C_O-H complex near the a-Al₂O₃/a-InGaZnO₄ interface, 0.1 Å into the a-InGaZnO₄ from interface 2 / HSE (remark: one site in one model; a metastable level; the glass itself may hold the carrier; the passivant doesn't stay bonded at the defect; an unsure charge correction; its depth differs with its charge; this method missed its lab check) / ε(+2/+1) − E_VBM, a-InGaZnO₄ 1.85 eV
gaseous Al(EtCp)Me, name: (ethylcyclopentadienyl)(methyl)aluminium / G0W0@ωB97X-D3(BJ)//ωB97X-D3(BJ) (remark: not checked against measurements) / binding energy of occupied level 19 counted down from the HOMO, degenerate levels counted once 20.5 eV / binding energy of occupied level 20 counted down from the HOMO, degenerate levels counted once 21.4 eV / binding energy of occupied level 21 counted down from the HOMO, degenerate levels counted once 22.5 eV / binding energy of occupied level 22 counted down from the HOMO, degenerate levels counted once 24.8 eV / binding energy of occupied level 23 counted down from the HOMO, degenerate levels counted once 27.3 eV